Simulation summary

| Formula | System | Functional | Remark | Forward barrier height [eV] |
|---|---|---|---|---|
| Si3≡C• dangling bond near the SiO2/4H-SiC polar-face interfaces, model 3 | 0.7 Å into the 4H-SiC from interface 2, the C face, (000-1), of 4H-SiC against SiO2, total charge +1, reaction: C-H → bare C + H in a nearby bond | HISS | one path at one site in one model; the bonds that change differ from those named; the same calculation in HSE06 missed its lab check | 3.12 |